Simulation summary

r2SCAN molecular dynamics run on initially clean Al(100) with 9.4 F atoms added per nm², recoil ejection of AlF from the surface, entire AlF fragment knocked perpendicularly away from the surface, initially held by 4 Al–F bonds with its Al atom 2.09 Å lower than the highest atom, lateral cell area 1.27 nm², 0 K (remark: not checked against measurements; may be off, as the trajectory didn't conserve energy well) finished: outward translational energy of desorbed AlF₂ (estimated, 10.63 eV recoil) = 0.51 eV